{"formula": "K2TeSe", "sg": "Pnma", "xc": "r2SCAN+rVV10", "principal component of the electric field gradient at the selenium site [×10²¹ V/m²]": -26.0, "η of the EFG at Se": 0.58}
{"formula": "SrTi4O8", "sg": "P-1", "xc": "r2SCAN+U", "paramagnetic Curie–Weiss temperature [K]": -17}
{"formula": "Ti3Cu4Ga2", "sg": "C2/m", "xc": "r2SCAN meta-GGA", "mean Bader charge on titanium atoms [e]": 1.23, "mean Bader charge on copper atoms [e]": -0.66, "mean Bader charge on gallium atoms [e]": -0.52}
{"formula": "Mg2Pt9Ge", "sg": "P4/mmm", "xc": "r2SCAN meta-GGA", "minimum magnesium–platinum bond distance d_min [angstrom]": 2.77, "minimum platinum–germanium bond distance d_min [angstrom]": 2.77, "nearest-neighbour Pt–Pt distance [angstrom]": 2.77}
{"formula": "rhombohedral HoOF", "xc": "r2SCAN meta-GGA", "m_e* (DOS) [m_e]": 5.2, "300 K effective density of conduction-band states N_C [cm⁻³]": 3e+20, "energy separation between the two lowest conduction bands [eV]": 1.65, "effective mass (holes) [m_e]": 2.8, "DOS effective mass m*_DOS (holes) [m_e]": 8.5, "effective density of states in the valence band at room temperature [cm⁻³]": 6.3e+20}
{"formula": "BaCo2SbF8", "sg": "P-1", "xc": "HSE06 hybrid DFT", "calculated E_g (one spin channel) [eV]": 4.65}
{"formula": "AuScO2", "sg": "R-3m", "xc": "r2SCAN shifted to the HSE06 gap", "E_onset (direct absorption, α = 1/μm) [eV]": 2.95, "calculated blueshift of the absorption onset from the bandgap [eV]": 0.00, "E_onset (direct absorption, α = 10/μm) [eV]": 3.04, "direct optical absorption coefficient α at λ = 589 nm [per μm]": 0.00, "maximum theoretical PV efficiency for a 0.5-micrometer-thick absorber (direct absorption only) [%]": 5.2}
{"formula": "Tl3YSb2Te6", "sg": "C2/m", "xc": "r2SCAN+rVV10", "calculated min. direct gap (incl. SOC) [eV]": 0.81}